| Compound | Space group | Theory | V/N [Å³/atom] |
|---|---|---|---|
| Mo₂WSnO₈ | Cm, No. 8 | r²SCAN | 11 |
| NaLuF4 | P-3 | r²SCAN | 12 |
| AlGeTe | R3̄m, No. 166 | r2SCAN+rVV10 | 28 |
| ReVFeSr₃O₉ | P6₃mc, No. 186 | r²SCAN | 12 |
| NbTi₂CN₂ | P6₃mc, No. 186 | r²SCAN | 10 |
| Mo₂TiN₂ | R3̄m, No. 166 | vdW-DF-cx | 11 |
| Ti₁₈Sc₁₇N₃₆ | I4̄m2, No. 119 | r²SCAN | 10 |
| CrGaF₆ | R32, No. 155 | r2SCAN+U | 12 |